First-principles data

## the gas-phase dissociative electron attachment e⁻ + La(OMe) → La + OCH3⁻
CCSD(T)//ωB97X-D3(BJ) results
remark: not checked against measurements; spin-contaminated; an atom's spin-orbit lowering may be too small
thermochemical threshold energy at 0 K: 3.51 eV

## B impurity in the Σ5 (001) twist GB of bcc Mo, area per solute atom of 0.99 nm²
r²SCAN results
remark: only its sign was checked against measurements
Rice-Wang change in the work of separation per solute atom (negative if embrittling) (solute at its most stable site on either fracture surface): 0.35 eV
change in the work of separation per area (solute at its most stable site on either fracture surface): 0.06 J/m²

## uncovered (111) face of rhodium, surface Rh atom (bonded to H and 9 Rh; level with the adsorbate-free surface's top heavy atom; one of 3 alike) beside the adsorbed product of the step N2H4 → NHNH2* + H* (N2H4 dissociates at a bond to H), θ = 1.01 nm⁻²
r2SCAN ΔSCF on r2SCAN+rVV10 geometries results
remark: the product may have lower forms
core-level Rh 3d5/2 binding energy (from the Fermi level, calibrated to one measured line): 306.83 eV
core-level Rh 3d5/2 binding-energy shift (relative to the substrate's own line): -0.39 eV
initial-state part of the Rh 3d5/2 shift (relative to the substrate's own line): -0.44 eV
final-state (screening) part of the Rh 3d5/2 shift (relative to the substrate's own line): 0.05 eV

## cluster of 5 Sn atoms on Ta(110), no reaction with the surface
GGA-PBEsol results
remark: the same calculation in r2SCAN+rVV10 missed its lab check
energy of the heaped or upright form less the flat-lying form: 0.84 eV